DFT results

With r2SCAN molecular dynamics, we obtain for one impact of a neutral 25 eV He atom on adsorbate-free W(100) (normal incidence, impact parameters 0.90 Å to top-layer W and 1.31 Å to W at depth 1.5 Å, slab at 0 K, depth measured from the topmost host atom, positive inward) (remark: one trajectory, not a mean) a projectile dNN (t = 311.8 fs) of 1.69 angstrom. Calculations on one impact of a neutral 25 eV Ne atom on reconstructed β-Si3N4(0001) surface, free of adsorbates (normal impact, in-plane distance from the aim point 1.78 Å for N (depth 0.8 Å) and 0.46 Å for Si (depth 1.9 Å), sample at 0 K, depths referenced to the topmost host atom, negative outward) with r2SCAN molecular dynamics (remark: one trajectory, not a mean) yield a projectile dNN (t = 0.8 fs) of 2.90 angstrom, a projectile dNN (t = 5 fs) of 2.43 angstrom, a projectile dNN (t = 9.3 fs) of 2.06 angstrom, a projectile dNN (t = 13.6 fs) of 1.56 angstrom, a projectile dNN (t = 18.3 fs) of 1.23 angstrom and a projectile dNN (t = 20.5 fs) of 1.31 angstrom.